First-principles data

compound & system & method & remark & potential energy referenced to the undisturbed surface and a distant projectile [eV] \\
\hline
monolayer of MoS2 & one impact of a neutral 5 eV O atom, incident along the normal, aimed at a point 0.1 Å from the highest Mo atom, on a line that passes 1.77 Å from S at the top and 1.80 Å from S at the top, slab at 0 K, at the moment of the greatest force on the projectile & PBEsol on r2SCAN geometries & not checked against measurements; one trajectory, not a mean & 0.97 \\
initially clean Si(100)-p(2×2) buckled-dimer surface with Cl at a coverage of 10.2 × 10¹⁴ cm⁻² & one impact of a neutral 25 eV Xe atom, incident along the normal, on a line that passes 1.55 Å from Cl 0.7 Å below the top and 1.81 Å from Cl 1.9 Å below the top, slab at 0 K, at the moment of the greatest force on the projectile & r2SCAN+rVV10 on r2SCAN geometries & not checked against measurements; one trajectory, not a mean & 4.24 \\
NH$_2$- and NH-containing a-Si$_3$N$_4$ in a rearranged atomic configuration & one impact of a neutral 5 eV O atom, incident along the normal, aimed at a point 0.1 Å from the highest Si atom, on a line that passes 0.60 Å from H 0.7 Å above the top and 0.66 Å from N at the top, slab at 0 K, at the moment of the greatest force on the projectile & RPBE on r2SCAN geometries & not checked against measurements; one trajectory, not a mean; a learned potential made the glass & 1.95 \\
α-cristobalite SiO2(101) with 4.9 OCH3 per nm² & one impact of a neutral 25 eV Ar atom, incident along the normal, on a line that passes 2.00 Å from H 1.9 Å above the top and 1.51 Å from H 0.6 Å above the top, slab at 0 K, at the moment of the greatest force on the projectile & PBEsol on r2SCAN geometries & not checked against measurements; one trajectory, not a mean & 11.73 \\
Ge(100)-(2×1):Cl with one Cl per dimer Ge atom & one impact of a neutral 50 eV Ar atom, incident along the normal, aimed at a point 0.1 Å from the middle of the widest gap between the top atoms, on a line that passes 0.09 Å from Ge 2.6 Å below the top and 1.91 Å from Ge 4.0 Å below the top, slab at 0 K, at the moment of the greatest force on the projectile & PBEsol on r2SCAN geometries & not checked against measurements; one trajectory, not a mean & 33.00 \\
clean (100) surface of TiN & one impact of a neutral 25 eV Ar atom, incident along the normal, aimed at a point 0.1 Å from the highest Ti atom, on a line that passes 0.10 Å from Ti 0.2 Å below the top and 0.10 Å from N 2.2 Å below the top, slab at 0 K, at the moment of the greatest force on the projectile & DFT-r2SCAN & not checked against measurements; one trajectory, not a mean & 15.79 \\
single WS$_2$ sheet & one impact of a neutral 5 eV H atom, incident along the normal, on a line that passes 0.49 Å from S at the top and 1.42 Å from W 1.6 Å below the top, slab at 0 K, at the moment of the greatest force on the projectile & RPBE on r2SCAN geometries & not checked against measurements; one trajectory, not a mean & 3.75 \\
substrate-free graphene & one impact of a neutral 50 eV Ar atom, incident along the normal, aimed at a point 0.1 Å from the middle of the widest gap between the top atoms, on a line that passes 1.32 Å from C at the top and 1.36 Å from C at the top, slab at 0 K, at the moment of the greatest force on the projectile & RPBE on r2SCAN geometries & not checked against measurements; one trajectory, not a mean & 21.27 \\
GaN(0001) carrying 3 Cl per 4 outermost Ga & one impact of a neutral 50 eV Ar atom, incident along the normal, aimed at a point 0.1 Å from the highest atom, which is Cl, on a line that passes 0.13 Å from Cl 2.1 Å above the top and 0.40 Å from Ga at the top, slab at 0 K, at the moment of the greatest force on the projectile & RPBE on r2SCAN geometries & not checked against measurements; one trajectory, not a mean & 26.18 \\
bare monoclinic HfO$_2$($\bar{1}$11) slab & one impact of a neutral 50 eV Kr atom, incident along the normal, aimed at a point 0.1 Å from the highest Hf atom, on a line that passes 1.69 Å from O at the top and 0.10 Å from Hf 0.9 Å below the top, slab at 0 K, at the moment of the greatest force on the projectile & DFT-r2SCAN & not checked against measurements; one trajectory, not a mean & 35.70 \\
bare Si0.5Ge0.5(100), with buckled dimers (p(2×2)) & one impact of a neutral 35 eV Ar atom, incident along the normal, aimed at a point 0.1 Å from the highest Si atom, on a line that passes 0.10 Å from Si 0.9 Å below the top and 1.97 Å from Ge 3.1 Å below the top, slab at 0 K, at the moment of the greatest force on the projectile & PBEsol on r2SCAN geometries & not checked against measurements; one trajectory, not a mean & 16.28 \\
bare a-Al$_2$O$_3$ & one impact of a neutral 35 eV Ar atom, incident along the normal, on a line that passes 0.79 Å from O 0.6 Å below the top and 0.88 Å from Al 1.2 Å below the top, slab at 0 K, at the moment of the greatest force on the projectile & RPBE on r2SCAN geometries & not checked against measurements; one trajectory, not a mean; a learned potential made the glass & 18.54 \\
bare Mo(110) & one impact of a neutral 50 eV Ar atom, incident at 75° from the normal, on a line that passes 1.79 Å from Mo at the top and 1.24 Å from Mo at the top, slab at 0 K, at the moment of the greatest force on the projectile & RPBE on r2SCAN geometries & not checked against measurements; one trajectory, not a mean & 3.47 \\
initially clean Cu(111) carrying 9.1 Cl per square nanometre & one impact of a neutral 35 eV Ar atom, incident along the normal, on a line that passes 0.84 Å from Cl 1.6 Å above the top and 0.17 Å from Cu 0.4 Å below the top, slab at 0 K, at the moment of the greatest force on the projectile & PBEsol on r2SCAN geometries & not checked against measurements; one trajectory, not a mean & 12.19 \\